DFT-LDA gives WMoO6 (Imma) (+0.5% biaxial strain in the (100) plane) a calculated energy band gap of 0.00 eV.

DFT (PBE) gives NaAgH2O2 (Pm) a density of states within about 0.2 eV of the Fermi energy of 0.045 states/eV per atom.

DFT-LDA gives trigonal V6CN2 (P312) a cell volume per atom of 10.1 A^3/atom.

vdW-DF-C09 predicts that trigonal InGa2SbAs2 (P3m1) has a bulk modulus K of 53 GPa.

DFT (PBEsol) gives trigonal MoNbCN (P3m1) (P3m1 order with 25% unlike pairs) a density of states within about 0.4 eV of the Fermi energy of 0.368 states/eV per atom.

DFT (PBE) predicts that wurtzite indium nitride has a lowest optical phonon frequency at Γ (imaginary shown as negative) of 83.31 cm^-1.

DFT (PBE) gives PbPdO2 (Imma) (-0.75% uniaxial strain along [001]) a maximum distance from O to its first-shell neighbors of 2.060 Å and an average transverse strain of 0.245 %.

DFT (PBEsol) gives tetragonal TiTaCN (P4/mmm) (+5.4% shear strain between [001] and [100]) a density of states within about 0.2 eV of the Fermi energy of 0.337 states/eV per atom, a mean Fermi velocity ⟨vF⟩ of 8.016 10⁵ m/s, an E(ε) − E(0) of 15.41 meV per atom and a shear component of the stress tensor of 9.139 GPa.

Experimentally, unstrained ZnS (6H, P63mc) has a = 3.82, c = 18.72 Å and a density of 4.099 g/cm³. DFT (PBEsol) gives 6H-ZnS (P63mc) (+1.6% biaxial strain in the (0001) plane) an a of 3.848 Å, a lattice parameter c of 18.39 Å, a calculated density of 4.116 g/cc, a mean NN distance of 2.327 Å, a smallest first-neighbour distance of zinc of 2.325 Å and a maximum distance from Zn to its first-shell neighbors of 2.343 Å.

DFT (PBEsol) gives cubic perovskite lead metastannate a ΔEf of -1.42 eV/atom.

DFT (PBEsol) gives monoclinic NiPdTi2Si4 (Pm) (at 3 GPa) an a of 4.708 Å, a b lattice parameter of 3.692 Å, a lattice parameter c of 6.245 Å, a calculated density of 5.713 g/cc and a mean NN distance of 2.392 Å.

r2SCAN+D4 predicts that hexagonal HgTe (mercury telluride) (P63/mmc) (remark: doubtful) has a density of states within about 0.2 eV of the Fermi energy of 0.176 states/eV per atom.